Computed values

DFT (r2SCAN) run on Zr₂Si₂TeS (#99) finished: mean interband ε2 from 800 to 2500 nm = 25
r²SCAN+U run on TiV3O8 (P1) finished: elastic constant (C24) = -3.5 GPa, elastic constant (C25) = 6.0 GPa, elastic constant (C26) = 23.1 GPa, elastic constant (C34) = -8.6 GPa, elastic constant (C35) = -8.3 GPa, elastic constant (C36) = 6.4 GPa
DFT (r2SCAN) run on Pt₅SnSi (#123) finished: volume = 15.9 Å³/atom
DFT (r2SCAN) run on RuIrPdPt (P4mm) finished: unscreened plasma energy of free electrons = 6.76 eV, least unscreened plasma energy over polarisations = 5.30 eV, plasmonic quality −ε1/ε2 at 633 nm = 1.1, sunlight absorbed by an opaque piece = 20 %, daylight through a 10 nm film = 11 %, width of hyperbolic range = 0.00 eV
r²SCAN+U run on Na2NiNpO6 (I4/mmm) finished: electron effective mass = 1.70 m_e
DFT (r2SCAN) run on Rb₂AgHgF₆ (#225) finished: magnetic moment = 0.00 μB/atom
DFT (r2SCAN) run on Sr₅LaZn₆ (#65) finished: nearest neighbours (La–Zn) = 3.24 Å, nearest neighbours (Sr–Zn) = 3.28 Å
DFT (r2SCAN) run on RuRhInSn (#47), Mössbauer hyperfine parameters of 119Sn finished: isomer shift against CaSnO3 or SnO2 (Sn) = 1.35 mm/s, quadrupole splitting (Sn) = 0.47 mm/s, field gradient Vzz (Sn) = -5.53 ×10²¹ V/m², field gradient's asymmetry (Sn) = 0.45